{"formula": "AuMn", "sg": "Pm3̄m, No. 221", "xc": "GGA-PBEsol", "remark": "not the ground state", "volume [Å³ per atom]": 16}
{"formula": "ordered WSe₁.₅Te₀.₅", "sg": "P3̄m1, No. 164", "xc": "PBE+D3(BJ)", "mean electron effective mass [electron masses]": 0.49}
{"formula": "BaSrZrTiO₆", "sg": "Pmmm, No. 47", "case": "at a pressure of 6 GPa", "xc": "rigid-ion Morse (force field)", "volume [Å³ per atom]": 13}
{"formula": "Ge4SeTe3", "sg": "C2/m", "xc": "DFT-LDA", "formation energy [eV per atom]": -0.1}
{"formula": "In₃GaSbAs₃", "sg": "R3m, No. 160", "case": "-1% (0001) biaxial strain", "xc": "GGA-PBE", "lattice constant a [Å]": 4.341, "lattice constant c [Å]": 43.10, "density [g/cm³]": 5.388, "mean distance to the nearest neighbour [Å]": 2.623, "shortest distance from As to its first shell of neighbours [Å]": 2.489, "longest distance from As to its first shell of neighbours [Å]": 2.678}
{"formula": "ordered Ge₀.₂₅Si₀.₇₅", "sg": "P3m1, No. 156", "case": "-1.2% (0001) biaxial strain", "xc": "PBE0", "calculated band gap [eV]": 1.6}
{"formula": "Sn4S5Se2Te", "sg": "Cm", "case": "+1.5% biaxial strain in the (001) plane", "xc": "r2SCAN meta-GGA", "longest distance from Sn to its first shell of neighbours [Å]": 2.898, "strain normal to the (001) plane [%]": -0.695}
{"formula": "TiNiAl₄", "sg": "Amm2, No. 38", "case": "strained +1.5% in shear between [100] and [001]", "xc": "GGA-PBE", "density of states within about 0.2 eV of the Fermi level [states/eV per atom]": 0.539, "energy relative to the unstrained cell [meV/atom]": 0.891, "shear stress [GPa]": 1.298}